Calculated properties

Within r2SCAN meta-GGA, Y2Au2Pb [P42/mnm] is found to have an optical absorption per unit volume of a small spherical particle in water between 400 and 700 nm of 18 μm²/μm³ and an optical absorption per unit volume of a small spherical particle in water between 700 and 1350 nm of 3.6 μm²/μm³.